## diamond(111), with one H on each top C atom, after adsorbing 1.1 HCl per nm², cell area 0.88 nm²
r2SCAN+rVV10 results
remark: a rebuilt layer, which a real surface needn't reach
⟨q_Bader⟩, added H, CN_C = 1: 0.01 e
mean bonded H-C interatomic distance, added H attached to 1 C: 1.045 Å